First-principles data

compound & space group & theory & remark & E_f [eV/atom] \\
\hline
Ni4Mn3Fe & I4/mmm, no. 139 & GGA-PBEsol & - & 0.06 \\
In3Ga3PAs5 & R3, no. 146 & r²SCAN & - & -0.38 \\
Mo3Ta5 & P4/mmm, no. 123 & PET-OMat-S (machine-learned potential) & - & -0.16 \\
carbon dioxide (CO2) & Pa-3, no. 205 & r²SCAN & doubtful: it includes the strain energy of another functional's geometry & -1.36 \\